Computed values

AlCuPt2 (I4/mmm), (100) surface plane, thickness t = 8.0 Å by r²SCAN+SOC -> density of states within about 0.2 eV of the Fermi level 0.419 states/eV per atom
LaYAgCu (F-43m), (110) surface, 12.7 Å film by PBEsol -> density of states within about 0.2 eV of the Fermi level 0.958 states/eV per atom
Nb5Ni (Cmmm) by PBEsol -> density of states within about 0.2 eV of the Fermi level 0.990 states/eV per atom, shear modulus (Hill average) 58.40 GPa, Young's modulus (Hill average) 158.8 GPa, Poisson's ratio (Hill average) 0.360, longitudinal speed of sound in a polycrystal 5.488 km/s, transverse speed of sound in a polycrystal 2.567 km/s
Au3InSn (Pmmn) by LDA -> density of states within about 0.2 eV of the Fermi level 0.414 states/eV per atom
CuMg3Pd (Cmcm), (100) surface plane, thickness t = 8.9 Å by MS-PBEl -> density of states within about 0.2 eV of the Fermi level 0.407 states/eV per atom
SrCa2Ga2 (P4/mbm) by HSE06 (remark: doubtful) -> density of states within about 0.2 eV of the Fermi level 0.414 states/eV per atom
SSe3SnTa (Pm), 2D sheet, 4 monolayers by r²SCAN+D3(BJ) -> density of states within about 0.2 eV of the Fermi level 0.388 states/eV per atom
HfCoAl2, (001) film, about 13 Å thick (on the ordered crystal's own axes), with Ga for the outermost Al by PBEsol -> density of states within about 0.2 eV of the Fermi level 0.481 states/eV per atom
Co2PtTe6 (P-31m), (11-20) surface plane, thickness t = 6.7 Å by r2SCAN (remark: doubtful) -> density of states within about 0.2 eV of the Fermi level 0.761 states/eV per atom
AlNbNi2 (P4/mmm) by MVS -> density of states within about 0.2 eV of the Fermi level 0.682 states/eV per atom, mean Fermi velocity 4.286 10⁵ m/s
Cu2SmSn2 (P4/nmm) by r2SCAN -> density of states within about 0.2 eV of the Fermi level 1.027 states/eV per atom, spin polarisation near the Fermi level 57.13 %, largest spin moment on one atom 5.346 μB
Al6MoNb (C2/m), (010) surface plane, thickness t = 7.7 Å by r2SCAN -> density of states within about 0.2 eV of the Fermi level 0.369 states/eV per atom, spin polarisation near the Fermi level -6.62 %, largest spin moment on one atom 0.081 μB